Task: estimate the r2SCAN+U result for Ca₂TiVO₆ (P2₁/m).
Answer: energy above hull 10 meV/atom and density 4.16 g/cm³

Task: estimate the DFT (r2SCAN) result for Rb₃InSi₅O₁₂(OH)₂ (Cc).
Answer: mean Bader charge (Rb) 0.89 e, mean Bader charge (In) 2.08 e, mean Bader charge (H) 0.61 e, mean Bader charge (Si) 3.33 e and mean Bader charge (O) -1.62 e